Computed values

O vacancy near the a-Al2O3/c-In2O3(001) (bixbyite) interface, 2.5 Å into the bixbyite In2O3 from interface 2, at a site bonded to 4 In; DFT-HSE06 (remark: one site in one model; one charge is only metastable; this method missed its lab check); vertical level above valence band of bixbyite In2O3 (charge +1 to 0): 3.27 eV; relaxation energy after the vertical transition from charge +1 to 0: 0.47 eV; vertical level above valence band of bixbyite In2O3 (charge 0 to +1): 1.93 eV; relaxation energy after the vertical transition from charge 0 to +1: 0.87 eV; ΔQ (+1/0): 4.3 amu^½ Å